Computed values

PBE+D3(BJ) predicts that LaLuO3 (P3m1) (+2.4% biaxial strain in the (0001) plane) has a mean atomic volume of 15 Å^3/atom.